Q: What does LAK on r²SCAN geometries give for an In atom (bonded to 6 O at 2.10 to 2.23 Å) in amorphous ternary oxide containing indium and zinc in a mole ratio of 2 to 1 (defect-free, melt-quenched sample 3) (remark: such values missed their lab check, which had only other elements; a learned potential made the glass)?
A: The ¹¹⁵In quadrupolar coupling constant C_Q is 170 MHz.

Q: What does DFT (r2SCAN) give for an In atom (bonded to 6 O; 3.99 Å from the defect) at an O vacancy with one H 4.1 Å away (charge +1; as H on metal; the missing O was bonded to 4 In; the metals nearest to the vacant site are In at 2.2 Å, In at 2.3 Å, In at 2.5 Å, In at 2.7 Å and Zn at 2.9 Å) in amorphous ternary oxide containing indium and zinc in a mole ratio of 5 to 1 (remark: such values missed their lab check, which had only other elements; a learned potential made the glass)?
A: The ¹¹⁵In quadrupolar coupling constant C_Q is -103 MHz and the electric field gradient asymmetry parameter is 0.85.